First-principles data

## tetragonal thallium indium diselenide in I4/mcm
r2SCAN meta-GGA results
magnetization M: 0.00 μB per atom

## cubic NbMo₃ in Fm-3m
DFT (PBEsol) results
electron-phonon resistivity at 300 K: 5.6 μΩ-cm

## Ag2HgSiSe4 in I-42m
r²SCANh results
formation energy from the elements: -0.35 eV/atom

## monoclinic Sn₂OF₅ in C2/m
HSE06 hybrid DFT results
calculated min. direct gap: 3.94 eV
calculated E_gap with SO coupling: 3.32 eV